Computed values

Q: What does HSE06 + transition-state theory with r²SCAN prefactors give for low-density a-InGaZnO₄ (5.53 g/cm³) with interstitial H (168-atom sample no. 7) (remark: a learned potential made the glass; the activation energy is too high, to judge by measurements)?
A: The log10 of the defect diffusion coefficient in cm²/s for charge state +1 at 100 °C is -17.0, the log10 of the defect diffusion coefficient in cm²/s for charge state +1 at 200 °C is -13.7, the log10 of the defect diffusion coefficient in cm²/s for charge state +1 at 300 °C is -11.5 and the log10 of the defect diffusion coefficient in cm²/s for charge state +1 at 400 °C is -10.0.

Task: estimate the transition-state theory on ωB97M-V//r²SCAN+rVV10 result for the etch step *Al + *OH + HF(g) + NH3(g) → *Al-F + H2O(g) + NH3(g) (HF turning OH into H2O, with NH3 as the proton's relay) on α-Al₂O₃(0001) hydroxylated to a bridging OH coverage of 15.3 nm⁻² (1.37 nm² cell) (remark: not checked against measurements; a lower path may exist; a surface atom is also pulled from its site; the products lie above the transition state).
Answer: log10 of the rate constant (s⁻¹) from the adsorbed state at 25 °C -16.4, log10 of the rate constant (s⁻¹) from the adsorbed state at 250 °C -4.4 and log10 of the rate constant (s⁻¹) from the adsorbed state at 600 °C 1.9